ordered In0.5Al0.5P0.5As0.5 (Pmm2, #25), -1.5% [001] uniaxial strain
functional: PBEsol
remark: doubtful
ε(0): 13

C4H7BrINTe2 (Cc, #9), under 9 GPa pressure
functional: r2SCAN
hole conductivity effective mass (directional harmonic mean): 1.432 m_e

AuIn2SnBi intermetallic (P3m1, #156), under biaxial strain of +3% in the (0001) plane
functional: PBEsol
theoretical E_g: 0.0 eV

C8O4Se2 (Pnnm)
functional: PBEsol
conduction-band effective mass: 2.29 m_e